Computed values

DFT (r2SCAN) run on PtHg₄ (100) surface [Im-3m], top layer half a plane of Hg, then Pt finished: azimuthally averaged tensile surface stress = -0.7 N/m
DFT (r2SCAN) run on WNiP₂ (10-14) surface [P6₃/mmc], top layer P, then P and W₂Ni₂ finished: azimuthally averaged tensile surface stress = 4.1 N/m